First-principles data

We ran CCSD(T)//ωB97X-D3(BJ) on the electron-attachment-induced fragmentation of vapor-phase SeF3 into SeF2⁻ and neutral F (remark: not checked against measurements) and found that its thermochemical threshold energy at 0 K is 0.57 eV.
We ran RPBE//rev-vdW-DF2 on the reaction CHCH(O)CHC* → CCHCH(C)O* + H* on Ru(0001) and found that its activation barrier from the adsorbed reactant is 0.34 eV.
When the reaction SiF* → F* + Si* on Ru/Si-terminated CsCl-type RuSi(110) is calculated with harmonic transition-state theory on RPBE//rev-vdW-DF2, the log10 of the forward rate constant in s⁻¹ (200 °C) is 0.3, the log10 of the forward rate constant in s⁻¹ (300 °C) is 2.4, the log10 of the forward rate constant in s⁻¹ (400 °C) is 3.9 and the log10 of the backward rate constant in s⁻¹ (300 °C, per site at unit coverages) is 10.8.
We ran r²SCAN on a free-standing 4.02 nm thick (110) film of IrAl (space group Pm-3m) (19 atomic layers) (remark: not checked against measurements) and found that its excess energy over the bulk crystal (0 K) is 0.082 eV/atom and its excess energy per nominal surface area (0 K) is 1.97 J/m².
We ran GGA-PBEsol on diffusion of oxygen-site fluorine via oxygen vacancies in ferroelectric orthorhombic hafnium dioxide (path: the lowest for long-range travel along one line, charge +3) (remark: the pair may not be bound; a rival form or path lies close; not checked against measurements) and found that its lowest principal value of the saddle's elastic dipole less the ground state's orientation average (positive if it expands the crystal) is -3.1 eV, its middle principal value of the saddle's elastic dipole less the ground state's orientation average (positive if it expands the crystal) is -0.5 eV and its highest principal value of the saddle's elastic dipole less the ground state's orientation average (positive if it expands the crystal) is 9.7 eV.
When the reaction O-H* + RuO4 → O-RuO3(OH)* at a full inhibitor layer of acetic acid (bound by AcOH + OH* → C2H3O2* + H2O; 3.4 per nm²), less one molecule per cell, on amorphous SiO2 with 4.1 OH per nm² (1.45 nm² cell) is calculated with r2SCAN+rVV10 (remark: one patch of a glass that a learned potential made; the slab has a lower form), the Bader charge of the reacting H atom at the transition state is 0.65 e and the Bader charge of the reacting Ru atom at the transition state is 2.44 e.
We ran rev-vdW-DF2//r2SCAN+rVV10 on the reaction O-H* + MoO2Br2 → O-MoOBr2(OH)* on amorphous TiO2 with 4.1×10¹⁴ OH/cm² (supercell area of 1.46 nm²) (remark: r2SCAN+rVV10 missed its lab check on barriers; a higher saddle may lie on the way; an unconfirmed saddle; one patch of a glass that a learned potential made) and found that its activation barrier (from the adsorbed state) is 0.83 eV and its transition-state energy (relative to the separated reactants) is -0.17 eV.
When an O atom (bonded to 1 In and 2 Ga; 3.90 Å from the defect) at interstitial H (charge +1; as a hydroxyl; nearest metals In at 2.6 Å, In at 2.6 Å, In at 2.7 Å, Ga at 2.8 Å and In at 3.0 Å) in amorphous In-Ga-Zn oxide (In:Ga:Zn = 4:2:3) is calculated with r²SCAN (remark: not checked against measurements; a learned potential made the glass; without the cell's charged background, about 0.2 eV higher per unit of positive charge; with the core hole its sign may differ), the initial-state O 1s binding-energy shift (relative to its element's mean in the defect-free film) is 0.01 eV and the initial-state O 1s binding-energy shift (relative to the same atom without the defect) is 0.11 eV.
When gaseous PH2(NEtMe) (name: (ethylmethylamino)phosphine) is calculated with ωB97M-V//ωB97X-D3(BJ), the N 2p share of the orbital emptied by vertical ionization is 66 %, the H 1s share of the orbital emptied by vertical ionization is 20 %, the C 2p share of the orbital emptied by vertical ionization is 8 % and the root-mean-square radius of the orbital emptied by vertical ionization is 1.6 Å.
We ran RPBE on diffusion of S along the Σ9 (221)[1-10] symmetric tilt grain boundary of fcc Cu (remark: the same calculation in r2SCAN missed its lab check) and found that its segregation energy from its most stable site in bulk Cu (negative if bound) is -0.60 eV.
When one Zn atom on free-standing monolayer 1H-WS2 with two S vacancies, one in each face and as close as they can be (where it lands) is calculated with r2SCAN+rVV10, the Bader charge of Zn is 0.03 e, the Hirshfeld moment of Zn is 0.00 μB, the net spin moment is 0 μB, the shortest Zn-S distance is 3.76 Å and the shortest Zn-W distance is 4.11 Å.
When an In atom (bonded to 5 O; 2.54 Å from the defect) at interstitial H (charge -1; as a hydroxyl; nearest metals Zn at 2.3 Å, In at 2.5 Å, Ga at 2.6 Å, In at 2.8 Å and In at 3.4 Å) in amorphous InGaZnO_x (In/Ga/Zn molar ratio 3/2/1) is calculated with r²SCAN (remark: such values missed their lab check, which had only other elements; a learned potential made the glass; it may ionize in a larger cell; metals trap two of the electrons, and in HSE06 such forms are almost never as stable as charge +1), the quadrupole coupling C_Q of ¹¹⁵In is -135 MHz and the field-gradient asymmetry η is 0.56.
We ran ωB97M-V//ωB97X-D3(BJ) on the capture of a free electron by vapor-phase MoF(NH2) with dissociation to MoF⁻ + NH2 (remark: not checked against measurements; a ground state's spin is unsure) and found that its thermochemical threshold energy at 0 K is 2.60 eV.
We ran LAK on r2SCAN geometries on an O atom (neighbours Zn at 1.93 Å (which has 4 O), In at 2.01 Å (3 O), In at 2.12 Å (5 O); 2.68 Å from the defect) at an O vacancy (charge +1; the missing O was bonded to 3 In and 1 Zn; nearest metals In at 1.6 Å, In at 2.0 Å, In at 2.8 Å, Zn at 2.8 Å and Zn at 3.3 Å) in low-density amorphous structure of InGaZnO4 at 5.24 grams per cubic centimetre (remark: not checked against measurements; a learned potential made the glass; this form is never the stable one in HSE06) and found that its isotropic ¹⁷O hyperfine coupling is -45.0 MHz, its principal ¹⁷O hyperfine value (smallest in size) is -28.1 MHz, its principal ¹⁷O hyperfine value (middle in size) is -28.7 MHz and its principal ¹⁷O hyperfine value (largest in size) is -78.1 MHz.
We ran scalar-relativistic ωB97M-V on a neutral Be atom interacting with a neutral Al atom in vacuum (lowest electronic state found, relative to the separated-atom limit) (remark: not checked against measurements) and found that its interaction energy (1.2 Å apart) is 12.43 eV, its interaction energy (1.3 Å apart) is 9.012 eV, its interaction energy (1.4 Å apart) is 6.384 eV, its interaction energy (1.5 Å apart) is 4.417 eV, its interaction energy (1.6 Å apart) is 2.997 eV and its interaction energy (1.8 Å apart) is 1.289 eV.
We ran RPBE on the vacancy-mediated Rh self-diffusion jump in rhodium monosilicide (space group Pnma) (d = 3.09 Å, Δ(x, y, z) = (0, -1, 0) in fractional coordinates) (remark: not checked against measurements) and found that its energy barrier is 2.48 eV.